Simulation summary

Task: estimate the r2SCAN result for GaCr$_4$V in C2/m.
Answer: volume dependence of the magnetic moment, ∂ln m/∂ln V 1.68 and bulk modulus (K) 111 GPa

Q: What does r2SCAN give for AuCu3-type Pd$_3$Lu (remark: metallic, and in good metals electrons carry most of the heat)?
A: The B/G ratio is 2.61, the P-wave velocity V$_P$ is 4.27 km/s, the sound velocity v$_T$ (shear mode) is 2.15 km/s, the average sound velocity is 2.41 km/s, the Debye temperature (Θ$_D$) is 281 K and the κ$_L$,min is 0.73 W/m·K.

Q: What does r²SCAN shifted to the HSE06 gap give for IrRhLaO$_6$ in P$\bar{3}$1c?
A: The refractive index at 589 nm (E ⊥ c) is 0.76 and the c-axis refractive index at 589 nm is 2.00.

Q: What does r²SCAN+rVV10 give for MnUSe4 in P2/m?
A: The mean atoms-in-molecules (AIM) basin volume for Mn is 11.6 Å3, the mean atoms-in-molecules (AIM) basin volume for U is 19.4 Å3 and the mean atoms-in-molecules (AIM) basin volume for Se is 31.1 Å3.